Simulation summary

We ran PBEsol Born-Oppenheimer dynamics with relativistic knock-on kinematics on InSb with one Tl atom knocked off its site and found that its min. incident e⁻ energy for displacement is 358 keV.
When the Cd PKA in GaP (ε = +0.8%) is calculated with PBEsol Born-Oppenheimer dynamics with relativistic knock-on kinematics, the min. incident e⁻ energy for displacement is 275 keV.